First-principles data

Formula; Functional; Remark; Energy of the substitutional Ga above the most stable state of Ga there [eV]; Energy of the pair of substitutional Ga and a vacancy on Au sites above the most stable state of Ga there [eV]; Energy of the Ga interstitial or interstitialcy above the most stable state of Ga there [eV]
grain boundary diffusion of Ga along the Σ7 (321)[-111] symmetric tilt boundary in fcc Au; DFT (PBEsol); the same calculation in r2SCAN missed its lab check; 0.00; 0.36; 0.38